formula  symmetry  functional  bulk modulus [GPa]
C3Mo2U2  C2/m, #12  DFT (PBEsol)  202
Bi4MoO12W  P21, #4  DFT (r2SCAN)  49